We ran GGA-PBEsol on CsRb₂WO₃F₃ (R3) and found that its Debye temperature Θ_D from the average sound velocity is 203.7 K.
We ran HSE on NaLiSn2Cl6 (R3) and found that its Debye temperature Θ_D from the average sound velocity is 134.3 K.
When WTi₃Si₂Ge₂ (Pmmm) is calculated with GGA-PBEsol, the Debye temperature Θ_D from the average sound velocity is 392.1 K.
When Si₅CGe₄ (I4̄m2) is calculated with GFN1-xTB (tight binding), the Debye temperature Θ_D from the average sound velocity is 433.6 K.
We ran GGA-PBEsol on Ca₂Rh₂Ag (Immm) and found that its Debye temperature Θ_D from the average sound velocity is 265.5 K.
When RbMgH₂F (P4/mmm) is calculated with GGA-PBEsol, the Debye temperature Θ_D from the average sound velocity is 458.9 K.
We ran HSE on SrPb₄Se₅ (Immm) and found that its Debye temperature Θ_D from the average sound velocity is 209.6 K.
We ran GGA-PBEsol on WRu₂Zn (P4/mmm) and found that its Debye temperature Θ_D from the average sound velocity is 366.8 K.
We ran GGA-PBEsol on BeCd₄Se₅ (I4̄) and found that its Debye temperature Θ_D from the average sound velocity is 215.2 K.
When Al₅N₂P₂As (R3m) is calculated with GGA-PBEsol, the Debye temperature Θ_D from the average sound velocity is 500.0 K.
We ran HSE on NaLi₂F₃ (Immm) and found that its Debye temperature Θ_D from the average sound velocity is 505.9 K.
When BaMgTl2Cl6 (R-3) is calculated with GAM, the Debye temperature Θ_D from the average sound velocity is 144.2 K.